With SOGGA11, we obtain for Nb2MoAl (Fm-3m) a volume of 16.7 Å³ per atom.
With r2SCAN+D3(BJ), we obtain for VPt₃Se₄Te₄ (P3m1) (NM calculation) a lattice constant a of 3.796 Å, a density of 8.764 g/cm³ and a mean distance to the nearest neighbour of 2.600 Å.
Calculations on Co₃PtCu (R3m) (at a pressure of 5 GPa) with DFT-r2SCAN yield a change in volume of -2.302 %.
With DFT-r2SCAN, we obtain for M-type LuTaO4 (C2/c) (-1% biaxial strain in the (100) plane) a hole mass (harmonic mean over directions) of 1.899 m_e, an energy relative to the unstrained cell of 3.078 meV/atom and a mean in-plane stress, positive in tension of -3.645 GPa.
Calculations on SrCu₂BiF₈ (P1̄) with TM yield a calculated band gap of 0.00 eV.
Calculations on FePt2Ni (P4/mmm) with rMS-RPBEl yield a net moment of 1.26 μB per atom.
Calculations on YPd₆Sb (P4/mmm) (ε_[001] = -1.2%, uniaxial) with PET-MAD-S 1.6 (machine-learned potential) yield a volume of 16.7 Å³ per atom.
Calculations on Pb3Zn2Te5 (R-3m) with PET-OMat-S (machine-learned potential) yield a bulk modulus of 41 GPa.